First-principles data

When CaHgTi2O6 in Pmc21 is calculated with r2SCAN with the gap of HSE06, with independent particles, the film's extinction coefficient k at 633 nm is 0.00 and the film's refractive index n at 633 nm is 2.42.

We ran r2SCAN with the gap of HSE06, with independent particles on Cd3Ga2Si2As2P2S4 in Pc and found that its film's extinction coefficient k at 633 nm is 0.00 and its film's refractive index n at 633 nm is 2.88.

When Mg3Al4C4S in P63/mmc is calculated with r2SCAN with the gap of HSE06, with independent particles, the film's extinction coefficient k at 633 nm is 0.00 and the film's refractive index n at 633 nm is 2.66.

When Hg3O12SrTi4 in Im-3 is calculated with r2SCAN with the gap of HSE06, with independent particles, the film's extinction coefficient k at 633 nm is 0.00 and the film's refractive index n at 633 nm is 2.63.